First-principles data

When the B_i defect in m-hafnium dioxide (charge 0, spin 1/2, about C1 symmetry, nucleus: Hf with 7 O at 2.06 to 2.36 Å and 1 B at 2.39 Å, 2.39 Å from the atom with the most spin) is calculated with PBEsol on HSE06 geometries (remark: hardly checked against measurements for such a metal; this charge is never the stable one; the orbital term is left out, and may be large; the isotropic part lacks core polarization), the isotropic ¹⁷⁷Hf hyperfine coupling a is -17.2 MHz and the axial ¹⁷⁷Hf hyperfine coupling b (A∥ = a + 2b) is -0.60 MHz.